crystal; symmetry; system; functional; remark; result
Au5Cu; -; (010) film, about 8 Å thick ({11-20} on the underlying hexagonal axes), with Li for the outermost Au; optPBE-vdW; -; WF 3.15 eV
Ti5Ru2C3; R-3m; neutral vacancy on the carbon sublattice (V(C)) (site 1 of 2), 40-atom host supercell; r2SCAN; -; "mean radial shift ⟨Δr⟩ of the defect's first neighbours (negative if inward) 0.073 Å; maximum change in position of a host atom 0.092 Å"
InAlAsSb; P3m1; (11-20) surface, 4.3 Å film; PBEsol; -; ionization potential (IP) 5.35 eV
V4GeSiN2 (11-20) surface; P-6m2; thickness t = 7.3 Å; HSE06; doubtful: it includes the strain energy of another functional's geometry; surface energy 1.94 J/m²
KClF6; R-3; -; GW (G₀W₀@r2SCAN); -; "calculated max. energy gap near EF 6.372 eV; calculated gap between the highest occupied and lowest unoccupied levels 6.372 eV"
Ag4In2B2PSe7; P1; dopants close together; r2SCAN; -; "a-axis length 8.281 Å; lattice constant b 8.276 Å; lattice constant c 12.20 Å; shortest P···P pair distance d_min 3.203 Å"
In3GaN2As2; Cm; neutral indium on the gallium site (In(Ga)), 48-site supercell, all Δμ = 0 relative to the elemental phases; PET-OMat-S (machine-learned potential); -; formation energy 0.56 eV
Mn5Fe2 (110) surface; C2/c; thickness t = 7.9 Å; PBEsol; doubtful; surface energy 3.53 J/m²
Pd2In (110) surface; C2/m; thickness t = 3.7 Å; HSE06; doubtful: it includes the strain energy of another functional's geometry; surface energy 1.39 J/m²
CaPt2GaSi (100) surface; P4/nmm; thickness t = 4.1 Å; PBEsol; doubtful; density of states N(E) averaged over approximately EF ± 0.2 eV 0.485 states/eV per atom
ZrTa3Nb4; P4/mmm; titanium atom occupying a zirconium lattice site (Ti(Zr)), on 1 of 4 sublattice sites; HISS; -; density of states N(E) averaged over approximately EF ± 0.4 eV 1.171 states/eV per atom
Sc5HfN6; C2/m; -; PBEsol; -; calculated energy gap 0.00 eV